* O-deficient site (V_O) with added N close to the a-Al2O3/a-InGaZnO4 interface, 0.7 Å into the a-InGaZnO4 from interface 2: TASK (remark: one site in one model; shallow levels aren't counted; the passivant doesn't stay bonded at the defect; includes a wider rearrangement of the stack; a more oxidized form may be more stable; its depth differs with its charge) stable charge with the Fermi level at the VBM of amorphous InGaZnO4 5 e
* oxygen vacancy with 2 adjacent Hf replaced by 2 Al near the interface between amorphous HfO2 and amorphous InGaZnO4, 5.7 Å into the a-HfO2 from interface 1: HISS (remark: one site in one model; shallow levels aren't counted; the defect moves or rebonds away from this site; includes a wider rearrangement of the stack) stable charge with the Fermi level at the VBM of amorphous InGaZnO4 4 e, stable charge with the Fermi level at the CBM of amorphous InGaZnO4 1 e
* O_i near the a-SiO2/a-InGaZnO4 interface, 1.2 Å into the amorphous InGaZnO4 from interface 1, bonded to 1 In + 1 O at charge +2, bonded to 2 Ga + 1 In at charge -2: TASK (remark: one site in one model; shallow levels aren't counted; includes a wider rearrangement of the stack; the defect moves or rebonds away from this site) stable charge with the Fermi level at the VBM of amorphous InGaZnO4 2 e, stable charge with the Fermi level at the CBM of amorphous InGaZnO4 -2 e